{"compound": "bare amorphous HfO2 substrate", "system": "reaction MoO2Cl2 → MoO2Cl* + Cl* at a full inhibitor layer of aniline (bound by aniline → C6H6N* + H*; 1.7 per nm²), less one molecule per cell,, slab cell with a surface area of 1.19 nm²", "method": "HSE06-D3(BJ)//r²SCAN+rVV10", "remark": "not checked against measurements; one patch of a glass that a learned potential made; the reference layer relaxed to a lower form", "energy change of reaction from isolated reactants to adsorbed products [eV]": -3.01}